Computed values

According to r²SCAN+rVV10 on rev-vdW-DF2 geometries, an ordered monolayer of the alcohol C12H26O (R-OH → RO* + H*, R = dodecyl, H* on a surface anion) on rutile GeO2, clean (110) surface (3.74 molecules per nm², 2 per cell) (remark: this kind of calculation missed its lab check; sensitive to the slab's thickness; such changes were mostly too negative; protons moved, so the layer isn't quite the equation's product) has a change in work function after coating, taken as the vacuum-level step with band bending neglected of -2.34 eV.
According to ωB97M-V/SMD//B3LYP-D4, Si-Si oxidation in SiH(SiH3)(OH)-SiH3 (Si cluster model) by aqueous H2O2 + HCl (3 further explicit waters, etchant at 1 mol/L, its parts already together, multistep oxidation) (remark: this method missed its lab check) has a relative Gibbs energy of the pre-reactive complex (25 °C, separated reactants as zero) of 13.3 kJ mol⁻¹, a ΔG_TS1 vs. isolated reactants (Si–O bond making plus 2 H transfers, T = 25 °C) of 47.2 kJ mol⁻¹, a free energy of the adduct intermediate relative to the isolated reactants at 25 °C of 35.9 kJ mol⁻¹, a Gibbs energy of the second transition state relative to the separated reactants (2 Si-O bonds form, Si-Si breaks, O-O breaks and H transfer, 25 °C) of 99.8 kJ/mol and a free energy of the product complex with respect to the isolated reactants at 25 °C of -521.5 kJ mol⁻¹.
According to r²SCAN on r²SCAN+rVV10 geometries, a surface Si atom (bonded to 3 O, and to O of the adsorbate; 1.6 Å below the adsorbate-free surface's top heavy atom) beside reacted O3 (split into H2NO (with NH2 from the slab, with no bond to the surface) and O2 (on Si)) on α-cristobalite SiO2(101) with 4.9 NH2 per nm² (coverage 0.61 per nm²) (remark: one of several forms of this termination; the surface is metastable, as it has a lower form; other products may be lower) has a Si Bader charge (ground state) of 3.21 e and a Bader charge on core-ionised Si, counting the hole's positive charge of 3.46 e.
At the HSE level, calcium incorporated on the hafnium sublattice complexed with nitrogen incorporated on the oxygen sublattice (Ca_Hf–N_O) in monoclinic HfO2 (charge -2, spin 1/2, on the O site with 4 Hf at a mean 2.20 Å, about C1 symmetry, nucleus: O with 4 Hf at 2.11 to 2.30 Å, 2.6 Å from the atom with the most spin) shows a ¹⁷O A-tensor eigenvalue of smallest magnitude of -7.62 MHz, an intermediate-magnitude principal value of the ¹⁷O hyperfine tensor of -7.73 MHz, a ¹⁷O HFC principal value A_ii (greatest in magnitude) of -21.3 MHz and a core-polarisation term of the isotropic ¹⁷O HFCC of 3.39 MHz.
At the RPBE on r²SCAN geometries level, cobalt incorporated on the rhodium sublattice (Co_Rh) in RhAl in Pm-3m (remark: not checked against measurements) shows a defect formation energy of dissolved Co, chemical potentials fixed by bulk Co and bulk Rh of 1.16 eV.
At the r²SCAN on HSE06 geometries level, germanium incorporated on the aluminum sublattice complexed with sulfur incorporated on the nitrogen sublattice (Ge_Al–S_N) in wurtzite AlN in P6_3mc (charge +1, spin 1/2, about Cs symmetry, nucleus: Al with 4 N at 1.87 to 1.90 Å, 3.21 Å from the atom with the most spin, mean of 2 alike) (remark: this charge is never the stable one; the isotropic part lacks core polarization) shows an a_iso(²⁷Al) of 13.6 MHz and a b(²⁷Al) = (A_∥ − A_iso)/2 of 1.42 MHz.
According to optB88-vdW//rev-vdW-DF2, the reaction Co(acac)2(g) + 9/5 SiH4(g) → Co(s) + 9/5 SiH3OC(CH3)(CHC(CH3)(O))(g) + 1/5 CO2(g) + 4/5 CH4(g) (acac: acetylacetonate) (remark: this method missed its lab check, putting depositions too far uphill) has an electronic energy of reaction of -1.59 eV, a thermodynamic driving force as ΔG of reaction at 200 °C, each gas at 1 bar of -1.61 eV, a thermodynamic driving force as ΔG of reaction at 300 °C, each gas at 1 bar of -1.65 eV and a thermodynamic driving force as ΔG of reaction at 400 °C, each gas at 1 bar of -1.69 eV.
At the transition-state theory on r²SCAN+rVV10 level, one argon atom on suspended monolayer 1H-MoSe2 with a single top-side selenium vacancy (remark: not checked against measurements; bonds of the sheet break open; new bonds form within the sheet; rough, by a factor of ten or more; no tunnelling) shows a log10 of the crossing frequency in s⁻¹ through a single pore from the gas at 1 bar, 25 °C of -130.3, a log10(A/s⁻¹) for barrier crossing through the sheet, per pore, from the gas at 1 bar and 25 °C of 5.6, a log10 of the crossing frequency in s⁻¹ through a single pore from the gas at 1 bar, 400 °C of -54.4 and a log10(A/s⁻¹) for barrier crossing through the sheet, per pore, from the gas at 1 bar and 400 °C of 5.8.
At the HISS level, In on Hf's site near the interface of amorphous HfO2 on amorphous InGa3Zn2O8 (0.6 Å into the amorphous HfO2 from interface 2, at a site bonded to 6 O) (remark: one site in one model; a metastable level in HSE06; the same calculation in HSE06 missed its lab check) shows a 0/-1 trap level above the valence band edge of amorphous InGa3Zn2O8 of 1.37 eV.
According to r²SCAN, an In atom (bonded to 5 O; 2.62 Å from the defect) at interstitial H (charge -1; as a hydroxyl; nearest metals Zn at 2.5 Å, In at 2.6 Å, In at 2.6 Å, Ga at 2.6 Å and In at 2.9 Å) in amorphous In-Ga-Zn oxide (In:Ga:Zn = 3:1:1) (remark: such values missed their lab check, which had only other elements; a learned potential made the glass; metals trap two of the electrons, and in HSE06 such forms are almost never as stable as charge +1; includes a lasting rearrangement of the glass) has a quadrupole coupling constant C_Q of ¹¹⁵In of -345 MHz and an electric field gradient asymmetry parameter of 0.29.
According to HSE06-D3(BJ)//r²SCAN+rVV10, the reaction O-H* + Ni(iPr-amd)2 → O-Ni(iPr-amd)* + HiPr-amd (first ligand exchange; iPr-amd = N,N'-diisopropylacetamidinato) on hydroxylated α-Al2O3 substrate, (0001) face, bridging OH site density 15.3 nm⁻² (1.37 nm² cell) (remark: r2SCAN+rVV10 missed its lab check on barriers; a higher saddle may lie on the way; a spin crossing wasn't calculated; crowded by its periodic images) has an activation barrier from the adsorbed state of 0.52 eV, an apparent barrier referenced to separated reactants of -0.91 eV and a reverse barrier from the adsorbed products of 0.60 eV.
According to HISS, near-interface V_Al, Si3N4 on the polar faces of Al0.25Ga0.75N (5.8 Å into the Al0.25Ga0.75N from interface 1, the metal face, (0001), of Al0.25Ga0.75N against Si3N4, at a site bonded to 4 N) (remark: one site in one model; a metastable level in HSE06; a broken-symmetry spin state; the same calculation in HSE06 missed its lab check) has a Fermi level position above the Al0.25Ga0.75N VBM where the stable charge state changes between +1 and 0 of 1.48 eV.
According to DD-PBE0, interstitial Cl in amorphous In-Ga-Zn oxide (In:Ga:Zn = 4:2:3) (at a site where it rests at charge -1 as a chloride ion, with Cl bonded to Zn at 2.62 Å, In at 2.71 Å, Zn at 2.78 Å, In at 2.82 Å, In at 2.82 Å, Fermi level at the conduction band minimum, against ½Cl2) (remark: a learned potential made the glass; not checked against measurements; one site in one model; includes a lasting rearrangement of the glass) has an energy of formation for charge state -1 of -1.79 eV.
At the r²SCAN level, chromium incorporated on the boron sublattice (Cr_B) in c-BP (charge -1) shows a Cr off-centering distance d_off of 0.01 angstrom.
At the one-shot HSE06 on r²SCAN+rVV10 orbitals and geometries level, a free-standing (011) film of 12 cation layers cut from antipolar orthorhombic (Pbca) Hf0.5Zr0.5O2 (indexed on a 10.0 × 5.2 × 5.1 Å cell, Hf and Zr in alternate planes, bare) (remark: this method missed its lab check; the k-mesh can miss a band edge) shows an IP (bulk VBM, higher-vacuum-level side) of 7.67 eV and an ionisation energy from the bulk band edge (face with the lower vacuum level) of 7.54 eV.
According to HSE06 on r²SCAN geometries, an In atom (bonded to 5 O at 2.09 to 2.31 Å) in amorphous indium gallium zinc oxide with an atomic ratio of In:Ga:Zn = 10:1:1 (defect-free, quenched sample 5) (remark: such values missed their lab check, which had only other elements; a learned potential made the glass) has a quadrupole coupling constant C_Q of ¹¹⁵In of 245 MHz.
At the PBEsol on r²SCAN geometries level, calcium incorporated on the silicon sublattice (Ca_Si) in TiSi2 in Cmcm (the lowest of the inequivalent sites, rich limits set by the pure elements or spontaneous vacancies, ignoring other compounds) (remark: not checked against measurements) shows a solution energy of Ca under Ti-rich conditions, relative to bulk Ca of 1.75 eV and a solution energy of Ca under Si-rich conditions, relative to bulk Ca of 2.75 eV.
According to r²SCAN, an O atom (bonded to 2 In and 1 Ga; 3.75 Å from the defect) at an O vacancy (charge +2; the missing O was bonded to 1 In and 2 Ga; nearest metals Ga at 2.4 Å, In at 2.5 Å, Ga at 2.5 Å, In at 3.1 Å and Ga at 3.6 Å) in a-InGaO (In:Ga = 1:2) (remark: not checked against measurements; a learned potential made the glass; includes a lasting rearrangement of the glass; without the cell's charged background, about 0.2 eV higher per unit of positive charge; with the core hole its sign may differ) has an O 1s BE shift (initial state only) vs. mean O BE of the defect-free film of 0.00 eV and an initial-state chemical shift of the O 1s XPS binding energy from the same atom's defect-free value of 0.25 eV.
According to TASK, Ga_Hf point defect close to the interface of amorphous HfO2 on amorphous InGaZnO4 (5.9 Å into the amorphous HfO2 from interface 2, at a site bonded to 7 O) (remark: one site in one model; shallow levels aren't counted) has a stable charge state at the VBM of amorphous InGaZnO4 of 1 e and a stable charge state with the Fermi level at the conduction band minimum of a-InGaZnO4 of -1 e.
According to HSE06 on r²SCAN geometries, an O atom (bonded to 1 In and 2 Ga at 1.81 to 2.13 Å) in amorphous In-Ga oxide (In:Ga = 1:1) (defect-free, quenched sample 8) (remark: such values missed their lab check; a learned potential made the glass) has a ¹⁷O quadrupole coupling constant (C_Q) of 6.10 MHz.
According to TASK, an O vacancy with added N near the interface of orthorhombic HfO2(100) on amorphous SiO2 (0.7 Å into the orthorhombic HfO2 from interface 1) (remark: one site in one model; the defect moves or rebonds away from this site; includes a wider rearrangement of the stack; the same calculation in HSE06 missed its lab check) has a (+3/+2) charge transition level above the VBM of orthorhombic HfO2 of 1.52 eV.
At the LDA on r²SCAN+rVV10 geometries level, a substrate-free ZrO2 film 6 cation layers thick, cut parallel to the (001) plane of the monoclinic P21/c crystal (2×1 cell, bare, doped with 1 Y for Zr and 1 interstitial H per 54 Å² cell, dopants in the second cation layer) (remark: the same calculation in r2SCAN+rVV10 missed its lab check) shows a segregation energy relative to the middle of the film (negative = favorable) of -0.642 eV per Y.
According to HSE06 + one-dimensional multiphonon theory, tin incorporated on the gallium sublattice complexed with the gallium vacancy (Sn_Ga–V_Ga) in InGaZnO4 in P2/m (with its cations ordered, net spin 1 μB at charge +1 and 2 μB at charge 0, in a metastable form at charge +1) (remark: may be a broken-symmetry spin state; one charge is never the lowest (negative U); the spin is unsure; the carrier's state changes on the way, so the curve is extrapolated; from an extrapolated curve; other routes probably dominate; such values missed their lab check badly, and real capture can be far faster) has a direct NMP electron capture cross section, 300 K, charge state +1 of 1.6e-20 cm², a direct NMP electron capture cross section, 150 K, charge state +1 of 1.1e-21 cm², a direct NMP electron capture cross section, 450 K, charge state +1 of 2e-19 cm², an electron trapping coefficient at 300 K via direct multiphonon emission, trap charge state +1 prior to capture of 3.8e-13 cm³/s and a local Arrhenius activation energy of the electron-capture cross-section σ_n at about 300 K, trap charge +1 before capture of 0.15 eV.
According to r²SCAN, an O atom (bonded to 3 In; 3.63 Å from the defect) at interstitial H (charge +1; as a hydroxyl; nearest metals In at 2.7 Å, In at 2.7 Å, In at 2.8 Å, In at 2.9 Å and In at 3.0 Å) in a-InGaO (In:Ga = 3:1) (remark: not checked against measurements; a learned potential made the glass; includes a lasting rearrangement of the glass; without the cell's charged background, about 0.2 eV higher per unit of positive charge; with the core hole its sign may differ) has an O 1s BE shift (initial state only) vs. mean O BE of the defect-free film of -0.10 eV and an initial-state chemical shift of the O 1s XPS binding energy from the same atom's defect-free value of -0.06 eV.